{"compound": "a-Si3N4 with 4.3 NH2/nm² and 4.3 NH/nm²", "system": "reaction N-H* + Ru(tmm)(CO)3 → N-Ru(CO)3(tmm·H)* (Ru(tmm)(CO)3 = tricarbonyl(trimethylenemethane)ruthenium) at a full inhibitor layer of methanesulfonic acid (bound by MeSO3H + NH2* → CH3SO3* + NH3; 3.4 per nm²), supercell area of 1.16 nm²", "method": "optB88-vdW//r2SCAN+rVV10", "remark": "not checked against measurements; its edge-sharing tetrahedra may be unusually reactive; one patch of a glass that a learned potential made; the slab has a lower form", "reaction energy (from the separated reactants to the adsorbed products) [eV]": 0.71}
{"compound": "Nb2GaC MAX phase", "space_group": "P63/mmc", "system": "r2SCAN-relaxed structure", "method": "HSE06 + Boltzmann transport with a constant mean free path", "remark": "the same calculation in r2SCAN missed its lab check; so anisotropic that a polycrystal's value can lie far from the mean", "apparent carrier density from the size of the mean Hall coefficient at 295 K [×10²² cm⁻³]": 15.9, "Hall mobility at 295 K per nm of mean free path [cm²/(V s)]": 0.288}